Simulation summary

According to SevenNet-l3i5 (machine-learned potential), Mg₆TiS₈ (space group Fm3̄m) has a G_VRH of 33.42 GPa, a VRH Young's modulus of 85.05 GPa, an elastic modulus C11 of 102.3 GPa, an elastic modulus C12 of 42.22 GPa, an elastic modulus C44 of 35.87 GPa and a Voigt-Reuss-Hill Poisson ratio ν_VRH of 0.272. According to TASK, Sc₂ZrPd (space group P4/mmm) (-1% biaxial strain in the (001) plane) (remark: doubtful: the average over energy may be far from the value at the Fermi level itself, and can even change the other way) has a mean density of states in a window of roughly ±0.2 eV centred on E_F of 0.996 states/eV per atom.